Simulation summary

When the etch step (*NH)2(*O)SiF + HF(g) → (*NH)(*O)SiF2···*NH2 (HF adding across the Si-N back bond; NH in place of two of the site's O neighbours) on α-cristobalite SiO2(101) with 4.9 ≡Si-OH per nm² (one OH per surface Si bearing it) (1.63 nm² cell) is calculated with r²SCAN+rVV10, the new Si–F bond length in the product is 1.67 angstrom and the new N–H bond length in the product is 1.02 angstrom. When the etch step (*Si)2(*SiH)SiF + HF(g) + H2O(g) → (*Si)2SiF2 + *SiH2 + H2O(g) (HF breaking the Si-Si dimer bond, with H2O as the proton's relay; doped with As; As in place of a subsurface Si, two bonds from the site) on Si(100)-(2×1):H with one H per dimer atom (1.18 nm² cell) is calculated with r²SCAN+rVV10 (remark: a state is metallic, and so sensitive to the k-mesh; for very heavy doping, and the dopant's effect is uncertain by about 0.1 eV), the new Si-F bond length in the product is 1.60 angstrom and the new Si-H bond length in the product is 1.48 angstrom.